Computed values

When hexagonal CoMg2Ge (space group P6_3/mmc) is calculated with r2SCAN, the E_form is -0.12 eV atom⁻¹.